Crystal, Space group, System, Theory, Work function Φ [eV]
(100) monoclinic ZrTiSi₂ surface, No. 11, film 5.1 angstroms in thickness, r2SCAN, 3.72